crystal & symmetry & system & method & result \\
\hline
rhombohedral ScSiSe$_3$ & R-3, no. 148 & 2D sheet, 4 monolayers & r²SCAN+D3(BJ) & average nearest-neighbor distance ⟨d$_{NN}$⟩ 2.366 Å; geometric thickness (center to center of the outermost atoms) 23.36 Å; mean interlayer distance 6.641 Å \\
trigonal Al$_2$Ga$_3$Y(11-20) surface & P-3m1, no. 164 & 11.3 Å thick layer & DFT (PBEsol) & surface energy σ 1.11 J/m2 \\
YbIr & - & (110) film, about 12 Å thick, with Ag for the outermost Ir & DFT-LDA & electron work function 3.62 eV \\
CrRh8 & I4/mmm & neutral Cr-on-Rh antisite (next to 2 Cr and 10 Rh), 27-atom cell & MVS & net spin magnetic moment per cell 1.11 μ_B; largest atomic spin magnetic moment 2.867 μ_B \\
TiVRuSn & F-43m & (110) surface, 8.9 Å film & vdW-DF-cx & magnetic moment per atom 0.70 μ_B/atom \\
tetragonal CoIrTa$_4$ & P4/mcc, no. 124 & - & DFT (r2SCAN) & computed band gap 0.00 eV \\
orthorhombic iridium monoboride(100) surface & Cmcm, no. 63 & 10.1 Å thick layer & DFT (PBEsol) & average DOS within approximately ±0.2 eV of the Fermi level 0.341 states/eV per atom \\
D022 Ni$_3$Mo(100) surface & - & 5.3 Å thick layer & DFT (PBEsol) & electron work function 4.80 eV \\